First-principles data

compound & space group & method & atomic volume [Å³/atom] \\
\hline
trigonal Mg$_{2}$Zr$_{4}$CN & P-3m1 & GGA-PBEsol & 18.2 \\